First-principles data

1. Ti2NbSi2 (#127): r2SCAN shortest Si–Si bond length 2.38 Å, nearest-neighbour Ti–Si distance 2.56 Å, nearest-neighbour Nb–Si distance 2.65 Å
2. RaYAgTe3 (#63): r²SCAN+rVV10 cell volume per atom 33.1 Å^3/atom